Calculated properties

Compound	Symmetry	Theory	Signed inversion gap at the r2SCAN level (positive if normal, negative if inverted) [eV]
KSrBi	P63/mmc	r2SCAN with spin-orbit coupling	0.13
Pb2BiCl	P63/mmc	r2SCAN with spin-orbit coupling	-1.58